First-principles data

LDA run on Cu3Si [Pm-3m] (remark: doubtful: it includes the strain energy of another functional's geometry) finished: formation energy per atom = -0.08 eV atom⁻¹ [experimental value: Cu3Si (phase not stated): formation enthalpy -13.6 kJ/mol]
HSE06 run on tetragonal Gd2CoAl4Ge2 [I4/mmm] (remark: doubtful: it includes the strain energy of another functional's geometry) finished: formation energy per atom = -0.64 eV atom⁻¹
LDA run on orthorhombic Ga2AlN2As [Imm2] (remark: doubtful: it includes the strain energy of another functional's geometry) finished: formation energy per atom = -0.53 eV atom⁻¹
r2SCAN run on hexagonal Sc3RuCoGa4 [P-6] finished: formation energy per atom = -0.63 eV atom⁻¹
HSE06 run on tetragonal CaLa2Pt2 [P4/mbm] (remark: doubtful: it includes the strain energy of another functional's geometry) finished: formation energy per atom = -1.03 eV atom⁻¹
r²SCAN+D3(BJ) run on monoclinic AgCdGaTe3 [Cm] finished: formation energy per atom = -0.36 eV atom⁻¹
r2SCAN run on monoclinic Zr2TiN2 [C2/m] finished: formation energy per atom = -1.68 eV atom⁻¹
PET-MAD-S 1.6 (machine-learned potential) run on monoclinic LiMg3Rh4Zn4 [Cm] finished: formation energy per atom = -0.41 eV atom⁻¹
HSE06 run on orthorhombic Sc2Pt4AlGe [Amm2] (remark: doubtful: it includes the strain energy of another functional's geometry) finished: formation energy per atom = -1.25 eV atom⁻¹
PBEsol run on monoclinic Au3In2Bi2 [C2/m] finished: formation energy per atom = -0.06 eV atom⁻¹
PBEsol run on tetragonal Hf2NbGe2 [P4/mbm] finished: formation energy per atom = -0.75 eV atom⁻¹
PET-OMat-S (machine-learned potential) run on rhombohedral CdZn3Se2Te2 [R3m] finished: formation energy per atom = -0.56 eV atom⁻¹
PET-OMAD-S (machine-learned potential) run on anti-CdCl2-type yttrium hypocarbide finished: formation energy per atom = -0.33 eV atom⁻¹
rVV10 run on trigonal nickel(II) perrhenate (NiRe2O8) [P-3m1], sheet, 1L nanosheet finished: formation energy per atom = -1.56 eV atom⁻¹
HSE06 run on monoclinic zinc orthoarsenite (Zn3As2O6) [P21/c] (remark: doubtful: it includes the strain energy of another functional's geometry) finished: formation energy per atom = -1.45 eV atom⁻¹
PBEsol run on Ca2Y3LuO8 [Cm] finished: formation energy per atom = -3.44 eV atom⁻¹
HSE06 run on monoclinic Al3B2P4As [Cm] finished: formation energy per atom = -0.39 eV atom⁻¹
BEEF-vdW run on tetragonal Sc2RuNi [P4/mmm] (remark: doubtful: it includes the strain energy of another functional's geometry) finished: formation energy per atom = -0.60 eV atom⁻¹
r2SCAN run on VCo4Ga3 [I4/mmm] finished: formation energy per atom = -0.26 eV atom⁻¹
SevenNet-l3i5+D3(BJ) (machine-learned potential) run on tetragonal Ag4BiSb3O4S4 [I4mm] finished: formation energy per atom = -0.67 eV atom⁻¹
MS0 run on rhombohedral Sc2SbTe [R3m] (remark: doubtful: it includes the strain energy of another functional's geometry) finished: formation energy per atom = -1.07 eV atom⁻¹
MS0 run on rhombohedral Pb6SnS7 [R-3] (remark: doubtful: it includes the strain energy of another functional's geometry) finished: formation energy per atom = -0.47 eV atom⁻¹
vdW-DF-C09 run on rhombohedral Sc4C2Bi [R-3m] (remark: doubtful: it includes the strain energy of another functional's geometry) finished: formation energy per atom = -0.66 eV atom⁻¹
PET-OMat-S (machine-learned potential) run on rhombohedral Al2Mo3W2 [R-3m] finished: formation energy per atom = -0.05 eV atom⁻¹
MACE-MPA-0 (machine-learned potential) run on tetragonal V4FeGe3 [I4/mcm] finished: formation energy per atom = -0.31 eV atom⁻¹
vdW-DF-cx run on MoIr2Rh4Ga [P4/mmm] (remark: doubtful: it includes the strain energy of another functional's geometry) finished: formation energy per atom = -0.31 eV atom⁻¹
HSE06 run on orthorhombic Pd6NiAl2 [Fmmm] (remark: doubtful: it includes the strain energy of another functional's geometry) finished: formation energy per atom = -0.69 eV atom⁻¹
PBEsol run on B20 RuGe finished: formation energy per atom = -0.33 eV atom⁻¹
PBEsol run on PdTl2F6 [Fm-3m] finished: formation energy per atom = -1.60 eV atom⁻¹
r2SCAN run on hexagonal BaPdO3 [P63mc] finished: formation energy per atom = -1.65 eV atom⁻¹
SOGGA run on orthorhombic Sr2NiPdIn2 [Pmn21] (remark: doubtful: it includes the strain energy of another functional's geometry) finished: formation energy per atom = -0.40 eV atom⁻¹
PET-OMat-S (machine-learned potential) run on hexagonal TaW2MoN4 [P-6m2] finished: formation energy per atom = -0.53 eV atom⁻¹